Calculated properties

[DFT (PBE)] Cs3Rb2Ca2As3 (Imm2): polycrystalline shear modulus in the Voigt-Reuss-Hill approximation = 10.02 GPa, Hill Young's modulus EH = 25.20 GPa, ω_max(Γ) of the simulation cell = 176.2 1/cm, mixing enthalpy with respect to I4/mmm Rb5Ca2As3 and I4/mmm Cs5Ca2As3 = 5.527 meV per atom, Poisson's ratio (Voigt–Reuss–Hill average) = 0.258, polycrystalline P-wave velocity = 2.882 km/s
[PET-OMAD-S (machine-learned potential)] RbKW2O6 (Fm-3m): polycrystalline shear modulus in the Voigt-Reuss-Hill approximation = 123.5 GPa, Hill Young's modulus EH = 309.1 GPa, ω_max(Γ) of the simulation cell = 821.6 1/cm, Poisson's ratio (Voigt–Reuss–Hill average) = 0.251, polycrystalline P-wave velocity = 6.825 km/s, polycrystalline shear wave velocity = 3.934 km/s
[SevenNet-l3i5 (machine-learned potential)] GeSnSiN4 (I212121): polycrystalline shear modulus in the Voigt-Reuss-Hill approximation = 77.53 GPa, Hill Young's modulus EH = 202.9 GPa, ω_max(Γ) of the simulation cell = 840.4 1/cm, Poisson's ratio (Voigt–Reuss–Hill average) = 0.308, empirically predicted hardness HV = 11.71 GPa, polycrystalline P-wave velocity = 7.226 km/s
[SevenNet-l3i5+D3(BJ) (machine-learned potential)] Al5GaN6 (P31m): polycrystalline shear modulus in the Voigt-Reuss-Hill approximation = 112.2 GPa, Hill Young's modulus EH = 283.7 GPa, stiffness matrix element C11 = 363.9 GPa, stiffness matrix element C12 = 142.4 GPa, stiffness matrix element C13 = 106.5 GPa, stiffness matrix element C33 = 364.2 GPa
[DFT (PBE)] In4AlPAs4 (R3m): polycrystalline shear modulus in the Voigt-Reuss-Hill approximation = 28.37 GPa, Hill Young's modulus EH = 72.29 GPa, stiffness matrix element C11 = 96.22 GPa, stiffness matrix element C12 = 34.71 GPa, stiffness matrix element C13 = 28.50 GPa, stiffness matrix element C33 = 104.4 GPa
[PBEsol+D3(BJ)-ATM] NaLiNb2O6 (R3): polycrystalline shear modulus in the Voigt-Reuss-Hill approximation = 42.93 GPa, Hill Young's modulus EH = 111.3 GPa, mixing enthalpy with respect to R-3 LiNbO3 and R-3 NaNbO3 = 8.800 meV per atom, Poisson's ratio (Voigt–Reuss–Hill average) = 0.297, polycrystalline P-wave velocity = 5.759 km/s, polycrystalline shear wave velocity = 3.096 km/s
[MACE-MPA-0 (machine-learned potential)] HfTiMoN3 (Pm): polycrystalline shear modulus in the Voigt-Reuss-Hill approximation = 101.2 GPa, Hill Young's modulus EH = 266.4 GPa, ω_max(Γ) of the simulation cell = 555.2 1/cm, Poisson's ratio (Voigt–Reuss–Hill average) = 0.317, polycrystalline P-wave velocity = 6.313 km/s, polycrystalline shear wave velocity = 3.270 km/s
[GFN1-xTB (tight binding)] CuAu-ordered Ga2AsP: polycrystalline shear modulus in the Voigt-Reuss-Hill approximation = 31.86 GPa, Hill Young's modulus EH = 81.87 GPa, mixing enthalpy with respect to F-43m GaAs and F-43m GaP = -20.49 meV per atom, Poisson's ratio (Voigt–Reuss–Hill average) = 0.285, polycrystalline P-wave velocity = 4.911 km/s, polycrystalline shear wave velocity = 2.694 km/s